First-principles data

SCAN+rVV10 predicts that MgCuIn₄ in I4/mcm has a density of states within about 0.4 eV of the Fermi level of 0.276 states/eV per atom.
GGA-PBEsol predicts that Sc₅SiS₄ in I4/m has a density of states within about 0.4 eV of the Fermi level of 0.410 states/eV per atom.
rev-vdW-DF2 gives Nb substituting for Sc (next to 8 Sc and 4 Zr) in MgSc4Zr in P4/mmm (1 in 16) a density of states within about 0.4 eV of the Fermi level of 1.415 states/eV per atom.
rev-vdW-DF2 gives a neutral vacant platinum site (site 1 of 3) in Sr₂Pt₄AlSi₃ in P4̄m2 (30-atom host supercell, chemical potentials taken from the elemental phases) (remark: doubtful: it includes the strain energy of another functional's geometry) a formation energy of 1.7 eV.
DFT-LDA gives Ta₄Rh(110) in I4/m (d_slab = 15.1 Å) a density of states within about 0.2 eV of the Fermi level of 1.064 states/eV per atom.
r²SCAN gives a germanium substitutional on indium (site 2 of 4) in In₃GaAs₄ in Amm2 (1 out of 12) (remark: doubtful) a substitution energy of 1.3 eV.
GGA-PBEsol gives MgPb₃SnS₅(112̄0) in R3m (d_slab = 6.1 Å) an electron affinity of 3.9 eV.
MACE-MPA-0 (machine-learned potential) predicts that Fe₃Ni₃Pt₈In₂ in Fmm2 has a bulk modulus of 189 GPa.
HSE12s predicts that a (101)-oriented slab of FePt₄Pd (ca. 11 Å thick, outermost platinum exchanged for cobalt) has a computed band gap of 0.0 eV.
r²SCAN+rVV10 gives Hf₄ZrCo₅ in P4/mmm a net magnetic moment of 0.5 μB/atom.
r²SCAN predicts that a neutral vacant zirconium site (next to 4 S and 2 Se) in a sheet of Zr₃S₂Se₃Te (supercell size: 27 atoms) has a computed widest gap near the Fermi level of 1.101 eV and a computed gap between filled and empty levels of 1.101 eV.
HISS predicts that Nb₂MoGa₂(101) in P4/mbm (d_slab = 7.8 Å) (remark: doubtful: it includes the strain energy of another functional's geometry) has a surface energy of 2.7 J/m2.
DFT-LDA predicts that a chlorine substitutional on fluorine (site 2 of 3) in CrF₅ in C2/c (1 out of 30) has a net spin moment of the cell of 6 μB and a largest spin moment on one atom of 0.952 μB.
GGA-PBEsol predicts that Ag₂ClF₂(001) in Fddd (d_slab = 9.5 Å) has a surface energy of 0.2 J/m2.
PET-OMAD-S (machine-learned potential) gives Cd₄SSe₂Te in I4̄2m a bulk modulus of 49 GPa.
OFR2 gives Lu₃Au₅ in P6̄2m a formation energy of -0.8 eV/atom.
r²SCAN+SOC gives a scandium substitutional on strontium in SrLaCu₂As₂ in P3̄m1 (1 out of 4) a density of states within about 0.4 eV of the Fermi level of 0.424 states/eV per atom.
GGA-PBEsol gives ScZrZn₂ in Cmcm a density of states within about 0.2 eV of the Fermi level of 0.862 states/eV per atom, a shear modulus (Hill average) of 43.77 GPa, a Young's modulus (Hill average) of 114.5 GPa, a Poisson's ratio (Hill average) of 0.308, a longitudinal speed of sound in a polycrystal of 5.050 km/s and a transverse speed of sound in a polycrystal of 2.657 km/s.
BLYP predicts that Au₂SnBi(100) in Pmmn (d_slab = 8.8 Å) (remark: doubtful) has a density of states within about 0.2 eV of the Fermi level of 0.481 states/eV per atom.
rVV10 gives Sn substituting for In in PtInF6 in C2/m (1 in 4) a density of states within about 0.4 eV of the Fermi level of 0.268 states/eV per atom.
HSE03 gives CoPd₂PtNi₈B₄ in Cm a density of states within about 0.4 eV of the Fermi level of 0.441 states/eV per atom, a spin polarisation near the Fermi level of -20.73 % and a largest spin moment on one atom of 2.357 μB.
r²SCAN gives a (100)-oriented slab of ScPd₅Ag₂ (film thickness ca. 8 Å, Miller indices {110} referred to the underlying tetragonal lattice) a work function of 4.5 eV.
r²SCAN+SOC gives Nb₂W₂Mo(110) in Fmm2 (d_slab = 5.2 Å) (remark: doubtful: it includes the strain energy of another functional's geometry) a surface energy of 3.2 J/m2.
HSE gives IrRhZnSn(110) in F4̄3m (d_slab = 6.6 Å) (remark: doubtful: it includes the strain energy of another functional's geometry) a surface energy of 1.4 J/m2.